Simulation summary

[TASK] interstitial H near the interface of Al2O3 on cation-terminated In0.5Ga0.5As(001), 0.6 Å into the amorphous Al2O3 from interface 1, the upper cation-terminated (001) face of In0.5Ga0.5As against Al2O3, bonded to 1 O at charge +1, bonded to 1 O at charge -1 (remark: one site in one model; one charge is only metastable; includes a wider rearrangement of the stack; the H stays a proton, with its electrons on the stack's own atoms; not converged with the cell's size; the same calculation in HSE06 missed its lab check): 0/-1 CTL relative to the In0.5Ga0.5As VBM = 0.84 eV